Simulation summary

Crystal  Space group  System  Method  Remark  Result  measured
C$_{16}$H$_{48}$Ge$_4$Al$_2$P$_2$  P-1  -  BLYP+D3(BJ)  doubtful  hole mass (harmonic mean over directions) 3.785 m_e  -
CaGeSe2O8  R-3m  -  LDA  -  hole mass (harmonic mean over directions) 1.795 m_e  -
Al$_2$GaIn$_3$Sb$_6$  Pmm2  -  r2SCAN  -  hole mass (harmonic mean over directions) 0.091 m_e  -
cubic perovskite GaLaO$_3$  -  -  LDA  doubtful  hole mass (harmonic mean over directions) 0.913 m_e  -
Bi$_2$OS$_2$  P4/nmm  -1.5% (001) biaxial strain  r²SCAN+D3(BJ)  -  hole mass (harmonic mean over directions) 0.195 m_e; energy relative to the unstrained cell 6.421 meV/atom; mean in-plane stress, positive in tension -3.080 GPa  -
C$_2$H$_8$N$_4$O$_3$  P2$_1$/c  under 0.5 GPa pressure  rVV10  doubtful  hole mass (harmonic mean over directions) 4.015 m_e  -
Cl$_4$CsIn$_2$Tl  P2/m  -  LDA  doubtful  hole mass (harmonic mean over directions) 1.171 m_e  -
Al$_2$Ga$_2$NP$_3$  Cm  -1% (100) biaxial strain  TPSS  doubtful: the gap is so narrow that the bands may be inverted  hole mass (harmonic mean over directions) 0.282 m_e  -
N$_2$Si  Pa-3  uniaxial strain ∥ [001]: +2.4%, transverse dimensions constant  r²SCAN+rVV10  doubtful  hole mass (harmonic mean over directions) 0.697 m_e  -
CaO$_8$Rb$_2$Se$_2$  R-3m  -0.75% (0001) biaxial strain  r2SCAN  doubtful  hole mass (harmonic mean over directions) 4.226 m_e  -
Ag$_3$BiKRb$_2$Sb  R3m  -  PBEsol  -  hole mass (harmonic mean over directions) 0.695 m_e; shear modulus (Hill average) 7.69 GPa; Young's modulus (Hill average) 20.34 GPa; elastic constant C11 32.90 GPa; elastic constant C12 11.90 GPa  -
BeCuGaSe3  Cc  -  PBEsol  doubtful  hole mass (harmonic mean over directions) 0.314 m_e  -
K2NiF4-type Ca$_2$O$_4$Si  I4/mmm  -  r2SCAN  -  hole mass (harmonic mean over directions) 1.080 m_e  -
Rb2MoOCl5  I4mm  -  PBEsol  -  hole mass (harmonic mean over directions) 2.145 m_e; largest spin moment on one atom 0.807 μB  -
Ba$_4$H$_{10}$Sn  I4/m  -  r2SCAN  -  hole mass (harmonic mean over directions) 0.601 m_e  -
pseudobrookite MgO$_5$Ti$_2$  -  sheared by +5.4% between the [010] and [100] axes  GFN1-xTB (tight binding)  -  hole mass (harmonic mean over directions) 0.762 m_e; energy relative to the unstrained cell 5.826 meV/atom; shear stress 3.480 GPa  -
ScZn3AlO6  R3m  at 1.5 GPa  PBEsol  -  hole mass (harmonic mean over directions) 1.091 m_e  -
Kr  Fm-3m  at 4.5 GPa  TM  doubtful  hole mass (harmonic mean over directions) 1.186 m_e  -
chalcopyrite CuGaS$_2$  -  -  PBEsol  -  hole mass (harmonic mean over directions) 0.346 m_e  hole mass 0.69 m_e (chalcopyrite)
C26H18Se2  P-1  -  HSE06+D3(BJ)  doubtful  hole mass (harmonic mean over directions) 3.829 m_e  -
C$_4$H$_4$N$_8$  P2$_1$/c  -  r²SCAN+D3(BJ)  doubtful  hole mass (harmonic mean over directions) 3.192 m_e  -
C4H10Se  P1  -  LDA  -  hole mass (harmonic mean over directions) 4.532 m_e  -
MgPb$_4$Se$_3$Te$_2$  R-3m  -  r2SCAN  -  hole mass (harmonic mean over directions) 0.168 m_e  -
Mg$_3$N$_4$W  C2/m  -0.5% (001) biaxial strain  PBEsol  -  hole mass (harmonic mean over directions) 0.714 m_e; energy relative to the unstrained cell 0.329 meV/atom; mean in-plane stress, positive in tension -0.770 GPa  -